According to r2SCAN, YZrCo4Sn2 (P4/mmm) has a density of 8.39 g/cm³, an energy above competing phases of 87 meV/atom, a cohesive energy of 4.73 eV/atom and a states at Fermi level of 0.19 per eV per atom. According to r2SCAN, HfVAs (hafnium vanadium arsenide) (P4/nmm) has a density of 10.44 g/cm³, an energy above competing phases of 26 meV/atom, a cohesive energy of 5.49 eV/atom and a states at Fermi level of 0.59 per eV per atom. At the r2SCAN+U level, NaCo₂O₄ (sodium cobalt oxide) (Pmm2) shows a density of 4.55 g/cm³ and an energy above competing phases of 25 meV/atom. According to r2SCAN+rVV10, SrCdSb₂ (strontium cadmium antimonide) (Imm2) has a density of 6.24 g/cm³, a cohesive energy of 2.92 eV/atom and a states at Fermi level of 0.045 per eV per atom. According to r2SCAN+U+rVV10, Tl3FeCl5 (I422) has a density of 5.69 g/cm³ and an energy above competing phases of 27 meV/atom. According to r2SCAN, Ba₂ScOsO₆ (barium scandium osmium oxide) (Cmcm) has a density of 7.34 g/cm³ and a cohesive energy of 6.07 eV/atom. At the PBE level, LaNiP (lanthanum nickel phosphide) (P6₃/mmc) shows a density of 6.57 g/cm³, an energy above competing phases of -100 meV/atom, a cohesive energy of 5.35 eV/atom and a states at Fermi level of 0.40 per eV per atom. According to r2SCAN+D4, (ICl₃O)(Cl₂) (Cm) has a density of 2.62 g/cm³.